An O atom (bonded to 3 Ga; 3.27 Å from the defect) at an O vacancy (charge +2; the missing O was bonded to 2 In and 1 Ga; nearest metals In at 2.2 Å, Ga at 2.3 Å, In at 2.4 Å, In at 3.3 Å and Ga at 3.6 Å) in low-density a-InGaZnO4 (ρ = 5.53 g/cm³) was studied in LAK on r²SCAN geometries (remark: such values missed their lab check; a learned potential made the glass), where its oxygen-17 quadrupolar coupling C_Q equals 4.47 MHz.